MS2 run on chalcopyrite CuInSe2 (I-42d), (110) surface, 4.1 Å film finished: calculated band gap = 1.47 eV [observed: bulk CuInSe2 (chalcopyrite, I-42d): band gap 1.0 eV (298 K)]
DFT (r2SCAN) run on AgAl5 (C2/m) finished: calculated band gap = 0.00 eV
DFT (PBE) run on Pt2Pd3(100) (C2/m), d_slab = 12.1 Å finished: calculated band gap = 0.00 eV
HSE06@PBE run on GeSiO4 (C2221), (110) surface, 15.2 Å film finished: calculated band gap = 6.01 eV